1. CrTiAs₂ (P-3m1, #164), at the lattice parameters of CrHfAs₂: r2SCAN+rVV10 D(E) averaged from about 0.4 eV below to about 0.4 eV above E_F 0.596 states/eV per atom, largest local spin magnetic moment μ_spin 3.226 μB
2. LaPtGe (Fdd2, #43): LAK D(E) averaged from about 0.4 eV below to about 0.4 eV above E_F 0.564 states/eV per atom
3. Ti₃MoWAl (I4/mmm, #139): DFT-LDA D(E) averaged from about 0.4 eV below to about 0.4 eV above E_F 1.032 states/eV per atom
4. EuMg₂Ag (Cmcm, #63): PBEsol+U D(E) averaged from about 0.4 eV below to about 0.4 eV above E_F 0.536 states/eV per atom, spin polarization around the Fermi energy 4.06 %, largest local spin magnetic moment μ_spin 6.772 μB
5. BaCuO2 (Cmmm): AM05 D(E) averaged from about 0.4 eV below to about 0.4 eV above E_F 0.350 states/eV per atom
6. Sn₇Ge₃Pb₂ (P3m1, #156): LAK D(E) averaged from about 0.4 eV below to about 0.4 eV above E_F 0.105 states/eV per atom
7. SnPbSi2Te6 (P312): HSEsol D(E) averaged from about 0.4 eV below to about 0.4 eV above E_F 0.236 states/eV per atom
8. PtSi₂ (Cmce, #64): r2SCAN+SOC D(E) averaged from about 0.4 eV below to about 0.4 eV above E_F 0.268 states/eV per atom
9. Mg₃Hf₄Zr₂N₃ (P-1, #2): DFT (PBEsol) D(E) averaged from about 0.4 eV below to about 0.4 eV above E_F 0.573 states/eV per atom, G_H 42.95 GPa, E_VRH 113.8 GPa, Γ-point frequency of the computational cell's topmost phonon branch 538.5 cm-1, E_mix (ref. MgZr₂N and MgHf₂N, both C2/m) -1.281 meV per atom, Poisson's ratio (Voigt–Reuss–Hill average) 0.325
10. InTe (Fm-3m, #225): r2SCAN meta-GGA D(E) averaged from about 0.4 eV below to about 0.4 eV above E_F 0.405 states/eV per atom
11. Zn₃Sn₃Sb₅P (Cm, #8): DFT (PBEsol) (remark: doubtful: it relaxed to a cell whose proportions differ from the given one's by over 8%) D(E) averaged from about 0.4 eV below to about 0.4 eV above E_F 0.119 states/eV per atom, E_mix (ref. ZnSnP₂ and ZnSnSb₂, both R3m) 0.296 meV per atom
12. Sc₄Ag₄Al₃Ga (Imm2, #44): DFT (PBEsol) D(E) averaged from about 0.4 eV below to about 0.4 eV above E_F 0.679 states/eV per atom, G_H 51.23 GPa, E_VRH 129.9 GPa, Γ-point frequency of the computational cell's topmost phonon branch 308.7 cm-1, Poisson's ratio (Voigt–Reuss–Hill average) 0.268, isotropic aggregate V_P 5.281 km s⁻¹
13. Sn3PbGe2Si2 (C2): DFT (PBEsol) D(E) averaged from about 0.4 eV below to about 0.4 eV above E_F 0.109 states/eV per atom, E_mix (ref. Sn₂GeSi and Pb₂GeSi, both I212121) 1.243 meV per atom
14. antiperovskite Sc₃AlC (Pm-3m, #221): rSCAN (remark: doubtful: the average over energy may be far from the value at the Fermi level itself, and can even change the other way) D(E) averaged from about 0.4 eV below to about 0.4 eV above E_F 0.276 states/eV per atom
15. L12 Cu3Al (Pm-3m): WC D(E) averaged from about 0.4 eV below to about 0.4 eV above E_F 0.298 states/eV per atom
16. MgTi2O4 (Fd-3m), -1% uniaxial strain along [001]: r2SCAN-L D(E) averaged from about 0.4 eV below to about 0.4 eV above E_F 0.620 states/eV per atom, strain energy E_s 0.488 meV per atom, uniaxial stress (+ tensile, − compressive) -1.375 GPa
17. LaYCu₂In₆ (Amm2, #38): HISS+SOC D(E) averaged from about 0.4 eV below to about 0.4 eV above E_F 0.213 states/eV per atom, E_mix (ref. LaCuIn₃ and YCuIn₃, both I4mm) 3.584 meV per atom
18. Ca2Ag3Au3Ga4 (Imm2): r2SCAN+SOC D(E) averaged from about 0.4 eV below to about 0.4 eV above E_F 0.314 states/eV per atom, E_mix (ref. CaAg₃Ga₂ and CaAu₃Ga₂, both Cmmm) -25.87 meV per atom
19. TiW₂MoSi₈ (Cmmm, #65): optB86b-vdW D(E) averaged from about 0.4 eV below to about 0.4 eV above E_F 0.253 states/eV per atom
20. Nb10CoRh (C2/m), -3% biaxial strain in the (100) plane: rVV10 D(E) averaged from about 0.4 eV below to about 0.4 eV above E_F 0.873 states/eV per atom
21. Ta3AlC2 (P63/mmc): r2SCAN meta-GGA D(E) averaged from about 0.4 eV below to about 0.4 eV above E_F 0.170 states/eV per atom
22. Zr3Ti6CN2 (C2/m), +1.6% biaxial strain in the (001) plane: DFT (PBEsol) D(E) averaged from about 0.4 eV below to about 0.4 eV above E_F 0.731 states/eV per atom, strain energy E_s 6.411 meV per atom, average in-plane stress (tensile positive) 4.216 GPa
23. Co₂Pt (P-3m1, #164): DFT (PBEsol) D(E) averaged from about 0.4 eV below to about 0.4 eV above E_F 0.979 states/eV per atom, spin polarization around the Fermi energy -58.03 %, Γ-point frequency of the computational cell's topmost phonon branch 303.6 cm-1, largest local spin magnetic moment μ_spin 1.815 μB
24. CaPt₃Al₂ (P6/mmm, #191): r2SCAN+D3(BJ)-ATM (remark: doubtful) D(E) averaged from about 0.4 eV below to about 0.4 eV above E_F 0.246 states/eV per atom
25. ZrTiN₂ (P-6, #174): HSE06 hybrid DFT D(E) averaged from about 0.4 eV below to about 0.4 eV above E_F 0.449 states/eV per atom
26. NbRu₂Pt (C2/m, #12): HSE06 hybrid DFT D(E) averaged from about 0.4 eV below to about 0.4 eV above E_F 0.472 states/eV per atom
27. TiWC (I4₁md, #109): DFT-LDA D(E) averaged from about 0.4 eV below to about 0.4 eV above E_F 0.431 states/eV per atom
28. SrAl₂PtPb (Fmm2, #42): N12 D(E) averaged from about 0.4 eV below to about 0.4 eV above E_F 0.356 states/eV per atom
29. TaPt3 (Fmmm): r2SCAN meta-GGA D(E) averaged from about 0.4 eV below to about 0.4 eV above E_F 0.399 states/eV per atom
30. RhSn2 (Fm-3m): LAK (remark: doubtful) D(E) averaged from about 0.4 eV below to about 0.4 eV above E_F 0.434 states/eV per atom
31. Pd₄TeSe₇ (P3m1, #156): DFT (PBEsol) D(E) averaged from about 0.4 eV below to about 0.4 eV above E_F 0.412 states/eV per atom, Γ-point frequency of the computational cell's topmost phonon branch 224.7 cm-1, E_mix (ref. PdTe₂ and PdSe₂, both P-3m1) 3.601 meV per atom
32. Ca2In4SiGe3 (Cm): r2SCAN meta-GGA D(E) averaged from about 0.4 eV below to about 0.4 eV above E_F 0.122 states/eV per atom, Γ-point frequency of the computational cell's topmost phonon branch 287.1 cm-1, E_mix (ref. CaIn₂Ge₂ and CaIn₂Si₂, both P-3m1) 0.317 meV per atom